First-principles data

the aqueous equilibrium [Fe(H2O)6]³⁺ + C2H2O2S²⁻ ⇌ [Fe(C2H2O2S)(H2O)4]⁺ + 2 H2O, ligand, in any protonation state: thioglycolate by ωB97M-V/SMD//B3LYP-D4 with no outer waters (remark: this method missed its lab check; the method's mean absolute error on like measurements is 8.1 log units; a ligand is largely a radical, so the oxidation state is only formal) → log₁₀ K_bind (25 °C) 40.7, standard Gibbs free energy of reaction at 25 °C -232.4 kJ/mol
aqueous equilibrium [Ru(H2O)6]³⁺ + C6H6NO6³⁻ ⇌ [Ru(C6H6NO6)(H2O)2] + 4 H2O, ligand, in any protonation state: nitrilotriacetate by ωB97M-V/SMD//B3LYP-D4 with 12 explicit outer waters (remark: this method missed its lab check; the method's mean absolute error on like measurements is 1.8 log units) → log₁₀ K_bind (25 °C) 26.6, standard Gibbs free energy of reaction at 25 °C -151.9 kJ/mol
aqueous-phase conversion of [Fe(H2O)6]³⁺ to [Fe(C6H4O2)(H2O)4]⁺ by uptake of C6H4O2²⁻ and loss of 2 H2O, ligand, in any protonation state: catecholate by ωB97M-V/SMD//B3LYP-D4 with 12 explicit outer waters (remark: this method missed its lab check; the method's mean absolute error on like measurements is 1.8 log units; a ligand is largely a radical, so the oxidation state is only formal) → log₁₀ K_bind (25 °C) 22.7, standard Gibbs free energy of reaction at 25 °C -129.5 kJ/mol
the aqueous equilibrium [Ru(H2O)6]³⁺ + C2H4N4 ⇌ [Ru(C2H4N4)(H2O)5]³⁺ + H2O, ligand, in any protonation state: 3-amino-1,2,4-triazole by PBE0-D3(BJ)/SMD//B3LYP-D4 with no outer waters (remark: the same calculation in ωB97M-V/SMD missed its lab check; the method's mean absolute error on like measurements is 8.8 log units) → log₁₀ K_bind (25 °C) 13.4